DFT results

[rev-vdW-DF2] low-cristobalite SiO2(101) (single-silanol coverage: 4.9 nm⁻²), band of the wag of CH2 bonded to C and Zn (mixed with the rock of CH3 bonded to C; one mode per cell) at the reacting site after the step O-SiMe3* + ZnEt2 → O-ZnEt* + SiMe3Et (earlier: SiMe3(NMe2) binds at O-H and loses NMe2 as HNMe2), 1.6 nm² cell (remark: such values missed their lab check in r2SCAN+rVV10; the product may have lower forms): harmonic frequency = 1178 cm^-1